DFT results

The (11-20) surface of CaZnGe (P63/mmc) (8.5 Å film) was studied in GGA-PBEsol, where its γ_surf equals 1.14 J m⁻².